Computed values

Q: What does HSE06, with the vacuum from r2SCAN+rVV10 give for the VO5As(001) surface in P4/n?
A: The E_vac − E_CBM (HSE06, most stable face) is 6.24 eV.